{"formula": "aqueous conversion of [Hf(H3SiO4)2(OH)3(H2O)]⁻ (octahedral, singlet, ligand bound by 2 O, protonated at O ×6) to [Hf(H3SiO4)2(OH)3]⁻ (trigonal bipyramidal, singlet, ligand bound by 2 O, protonated at O ×6)", "case": "balanced by liquid water; ligand, in any protonation state: silicate", "xc": "LC-ωPBE-D3(BJ)/SMD//B3LYP-D4 with no outer waters", "remark": "not checked against measurements", "ΔG° at 25 °C [kJ mol⁻¹]": 16.1}
{"formula": "the aqueous conversion of [TiO(C2H4O2)(OH)2]²⁻ (distorted square pyramidal, singlet, ligand bound by 2 alcohol O) to [Ti(C2H4O2)(OH)4]²⁻ (octahedral, singlet, ligand bound by 2 alcohol O)", "case": "balanced by liquid water; ligand, in any protonation state: ethylene glycol", "xc": "PBE0-D3(BJ)/SMD//B3LYP-D4 with no outer waters", "remark": "not checked against measurements", "ΔG° at 25 °C [kJ mol⁻¹]": 11.9}
{"formula": "aqueous conversion of [Ce(C3H6NO3)(H2O)6]²⁺ (capped square antiprismatic, doublet, ligand bound by 1 alcohol OH, 1 amine N and 1 carboxyl O, protonated at coordinated alcohol O) to [Ce(C3H6NO3)(H2O)7]²⁺ (tricapped trigonal prismatic, doublet, ligand bound by 1 amine N and 1 carboxyl O, protonated at alcohol O)", "case": "balanced by liquid water; ligand, in any protonation state: L-serinate", "xc": "r²SCAN-D4/SMD//B3LYP-D4 with no outer waters", "remark": "not checked against measurements; Ce's f orbital was held fixed, which can move it by several kJ/mol", "ΔG° at 25 °C [kJ mol⁻¹]": 20.1}
{"formula": "aqueous conversion of [Ti(C4H4O6)(H2O)4]⁺ (octahedral, doublet, ligand bound by 1 alcohol O and 1 carboxyl O, protonated at alcohol O and carboxyl O) to [Ti(C4H5O6)(OH)(H2O)4]⁺ (octahedral, doublet, ligand bound by 1 carboxyl O, protonated at alcohol O ×2 and carboxyl O)", "case": "balanced by liquid water; ligand, in any protonation state: L-tartrate", "xc": "ωB97M-V/SMD//B3LYP-D4 with no outer waters", "remark": "not checked against measurements", "ΔG° at 25 °C [kJ mol⁻¹]": 23.4}
{"formula": "aqueous conversion of [Ge(C3H2O4)2(OH)(H2O)]⁻ (octahedral, singlet, ligand bound by 4 carboxyl O) to [Ge(C3H2O4)(C3H3O4)(OH)2]⁻ (trigonal bipyramidal, singlet, ligand bound by 3 carboxyl O, protonated at carboxyl O)", "case": "balanced by liquid water; ligand, in any protonation state: malonate", "xc": "PBE0-D3(BJ)/SMD//B3LYP-D4 with no outer waters", "remark": "not checked against measurements", "ΔG° at 25 °C [kJ mol⁻¹]": -2.4}
{"formula": "aqueous conversion of [WO2(C7H4O3)(OH)2]²⁻ (distorted octahedral, singlet, ligand bound by 1 carboxyl O and 1 phenolic O) to [WO3(C7H4O3)]²⁻ (trigonal bipyramidal, singlet, ligand bound by 1 carboxyl O and 1 phenolic O)", "case": "balanced by liquid water; ligand, in any protonation state: salicylate", "xc": "PBE0-D3(BJ)/SMD//B3LYP-D4 with no outer waters", "remark": "not checked against measurements", "ΔG° at 25 °C [kJ mol⁻¹]": -0.4}
{"formula": "aqueous conversion of [Ge(C7H4O3)(OH)3]⁻ (trigonal bipyramidal, singlet, ligand bound by 1 carboxyl O and 1 phenolic O) to [Ge(C7H5O3)(OH)4]⁻ (trigonal bipyramidal, singlet, ligand bound by 1 carboxyl O, protonated at phenolic O)", "case": "balanced by liquid water; ligand, in any protonation state: salicylate", "xc": "PBE0-D3(BJ)/SMD//B3LYP-D4 with no outer waters", "remark": "not checked against measurements", "ΔG° at 25 °C [kJ mol⁻¹]": -3.5}
{"formula": "aqueous conversion of [Fe(C6H12NO4)(H2O)2]²⁺ (distorted octahedral, sextet, ligand bound by 2 alcohol OH, 1 amine N and 1 carboxyl O, protonated at coordinated alcohol O ×2) to [Fe(C6H13NO4)(OH)(H2O)3]²⁺ (octahedral, sextet, ligand bound by 1 alcohol OH and 1 carboxyl O, protonated at alcohol O, amine N and coordinated alcohol O)", "case": "balanced by liquid water; ligand, in any protonation state: bicinate", "xc": "ωB97M-V/SMD//B3LYP-D4 with no outer waters", "remark": "not checked against measurements", "ΔG° at 25 °C [kJ mol⁻¹]": 17.0}
{"formula": "aqueous conversion of [TiCl2(OH)2(H2O)2]⁻ (distorted octahedral, doublet) to [TiCl2(OH)2]⁻ (tetrahedral, doublet)", "case": "liquid water as the balancing species", "xc": "ωB97M-V/SMD//B3LYP-D4 with no outer waters", "remark": "not checked against measurements", "ΔG° at 25 °C [kJ mol⁻¹]": 13.4}
{"formula": "aqueous conversion of [Hf(C6H5O3)(OH)(H2O)4]²⁺ (pentagonal bipyramidal, singlet, ligand bound by 1 carbonyl O and 1 phenolic O) to [Hf(C6H5O3)(OH)(H2O)5]²⁺ (dodecahedral, singlet, ligand bound by 1 carbonyl O and 1 phenolic O)", "case": "balanced by liquid water; ligand, in any protonation state: maltolate", "xc": "r²SCAN-D4/SMD//B3LYP-D4 with no outer waters", "remark": "not checked against measurements", "ΔG° at 25 °C [kJ mol⁻¹]": 15.6}
{"formula": "aqueous conversion of [Pt(CH2N5)2(H2O)2] (square planar, singlet, ligand bound by 2 ring N) to [Pt(CH2N5)(CH3N5)(OH)(H2O)] (square planar, singlet, ligand bound by 2 ring N, protonated at ring N)", "case": "balanced by liquid water; ligand, in any protonation state: 5-aminotetrazolate", "xc": "r²SCAN-D4/SMD//B3LYP-D4 with no outer waters", "remark": "not checked against measurements", "ΔG° at 25 °C [kJ mol⁻¹]": -5.5}
{"formula": "aqueous conversion of [Y(C6H4O2)(OH)(H2O)5] (dodecahedral, singlet, ligand bound by 2 phenolic O) to [Y(C6H4O2)(OH)(H2O)4] (pentagonal bipyramidal, singlet, ligand bound by 2 phenolic O)", "case": "balanced by liquid water; ligand, in any protonation state: catecholate", "xc": "PBE0-D3(BJ)/SMD//B3LYP-D4 with no outer waters", "remark": "not checked against measurements", "ΔG° at 25 °C [kJ mol⁻¹]": -17.7}
{"formula": "aqueous conversion of [Bi(H3SiO4)(OH)(H2O)5]⁺ (distorted pentagonal bipyramidal, singlet, ligand bound by 1 O, protonated at O ×3) to [Bi(H3SiO4)(OH)(H2O)3]⁺ (square pyramidal, singlet, ligand bound by 1 O, protonated at O ×3)", "case": "balanced by liquid water; ligand, in any protonation state: silicate", "xc": "LC-ωPBE-D3(BJ)/SMD//B3LYP-D4 with no outer waters", "remark": "not checked against measurements", "ΔG° at 25 °C [kJ mol⁻¹]": -23.7}
{"formula": "aqueous conversion of [VO2(C2H4O2)2(H2O)2]⁺ (distorted octahedral, singlet, ligand bound by 2 carboxyl O, protonated at carboxyl O ×2) to [VO2(C2H4O2)2(H2O)]⁺ (trigonal bipyramidal, singlet, ligand bound by 2 carboxyl O, protonated at carboxyl O ×2)", "case": "balanced by liquid water; ligand, in any protonation state: acetate", "xc": "r²SCAN-D4/SMD//B3LYP-D4 with no outer waters", "remark": "not checked against measurements", "ΔG° at 25 °C [kJ mol⁻¹]": 9.0}
{"formula": "aqueous conversion of [Ge(C6H5O3)(OH)4]⁻ (octahedral, singlet, ligand bound by 1 carbonyl O and 1 phenolic O) to [Ge(C6H5O3)(OH)4]⁻ (trigonal bipyramidal, singlet, ligand bound by 1 phenolic O)", "case": "ligand, in any protonation state: maltolate", "xc": "PBE0-D3(BJ)/SMD//B3LYP-D4 with no outer waters", "remark": "not checked against measurements", "ΔG° at 25 °C [kJ mol⁻¹]": 5.2}
{"formula": "aqueous conversion of [CdBr(H2O)5]⁺ (distorted octahedral, singlet) to [CdBr(H2O)4]⁺ (trigonal bipyramidal, singlet)", "case": "liquid water as the balancing species", "xc": "PBE0-D3(BJ)/SMD//B3LYP-D4 with no outer waters", "remark": "not checked against measurements", "ΔG° at 25 °C [kJ mol⁻¹]": 1.1}